H interstitial near the amorphous Al<sub>2</sub>O<sub>3</sub>/amorphous InGaZnO<sub>4</sub> interface, 5.2 Å into the amorphous Al2O3 from interface 2, bonded to 1 O at charge +1, bonded to 1 Al at charge -1 | TASK (remark: one site in one model; one charge is only metastable; the same calculation in HSE06 missed its lab check) | thermodynamic transition level ε(+1/0) relative to the valence band maximum of amorphous InGaZnO<sub>4</sub> 4.81 eV | thermodynamic transition level ε(+1/-1) relative to the valence band maximum of amorphous InGaZnO<sub>4</sub> 2.92 eV
V_O–H complex near the a-SiO<sub>2</sub>/a-InGaZnO<sub>4</sub> interface, model 2, 6.6 Å into the amorphous InGaZnO4 from interface 1 | TASK (remark: one site in one model; a metastable level in HSE06; the passivant doesn't stay bonded at the defect; the same calculation in HSE06 missed its lab check) | thermodynamic transition level ε(+2/+1) relative to the valence band maximum of amorphous InGaZnO<sub>4</sub> 1.02 eV
O interstitial near the amorphous HfO<sub>2</sub>/amorphous InGaZnO<sub>4</sub> interface, 0.5 Å into the amorphous HfO2 from interface 1, bonded to 1 O + 1 Zn at charge +2, bonded to 1 Hf + 1 In + 1 Zn at charge -2 | TASK (remark: one site in one model; one charge is only metastable; the glass itself may hold the carrier; its depth differs with its charge; the same calculation in HSE06 missed its lab check) | thermodynamic transition level ε(+1/0) relative to the valence band maximum of amorphous InGaZnO<sub>4</sub> -0.04 eV